We ran HSE06@PBE on the (11-20) surface of CdZnSe2 (space group R3m) (4.1 Å film) and found that its ionization energy is 6.40 eV.
When a neutral Zn interstitial in Zn3AlGaO6 (space group R3m) (33-atom cell, from the pure elements) is calculated with DFT-PBE, the defect formation enthalpy ΔHf is 3.34 eV.
When orthorhombic IrNiSi2 (space group Pmm2, #25) is calculated with SevenNet-0 (machine-learned potential), the heat of formation is -0.57 eV per atom.
We ran DFT (LDA) on a sheet of Ge2TeSe and found that its EA is 3.72 eV.